DFT results

the gas-phase dissociative electron attachment e⁻ + Si(CH2SiMe3)Cl3 → Si(CH2SiMe3)Cl2⁻ + Cl was studied in ωB97M-V//ωB97X-D3(BJ) (remark: not checked against measurements), where its thermodynamic threshold energy at 0 K equals 2.54 eV.
Al(C2H5)F2 on Al-terminated RuAl(100) was studied in detailed balance with unit sticking on RPBE//rev-vdW-DF2 (remark: the same calculation in rev-vdW-DF2 missed its lab check on binding energies), where its log10 of the desorption rate constant in s⁻¹ at 200 °C equals 0.8, its log10 of the desorption rate constant in s⁻¹ at 300 °C equals 3.9 and its log10 of the desorption rate constant in s⁻¹ at 400 °C equals 6.0.
Within PBE0-D3(BJ)/SMD//B3LYP-D4 with no outer waters and a literature proton hydration energy, the acid-base equilibrium [WO2(C4H4O6)(OH)]⁻ + H2O ⇌ H⁺ + [WO2(C4H3O6)(OH)(H2O)]²⁻ in water (ligand, in any protonation state: L-tartrate) (remark: the same calculation in ωB97M-V/SMD missed its lab check; the method's mean absolute error on like measurements is 4.1 log units) is found to have a pKa (25 °C) of 4.1.
Within r2SCAN meta-GGA, the Lu_{Hf}–C_{O} complex in baddeleyite-type hafnia (charge 0, at a 3-fold site of O, C1 symmetry, atom: the defect's C, with 1 O and 2 Hf as neighbours) is found to have a largest principal self-force constant with all other atoms frozen of 28.2 eV/Å², a second-largest eigenvalue of the single-atom Hessian (all other atoms frozen) of 13.6 eV/Å² and a self-force constant along the softest principal axis with the rest of the lattice frozen of 6.06 eV/Å².